Simulation summary

PBE+D3(BJ) predicts that Br_Se (site 4 of 4) in Pt3S2Se4 [P3m1] (Br doping level: 25%) has a near-Fermi-level density of states (DOS, window half-width ≈ 0.4 eV) of 0.437 states/eV per atom.